Computed values

Calculations on the Ta (0001) surface (P6_3/mmc) (9.3 Å thick film) with MS0 yield a density of states within about 0.2 eV of the Fermi level of 1.248 states/eV per atom.

Calculations on yttrium-site chromium in rock-salt YN (Fm-3m) (1 out of 16) with TM yield a substitution energy of 3.88 eV.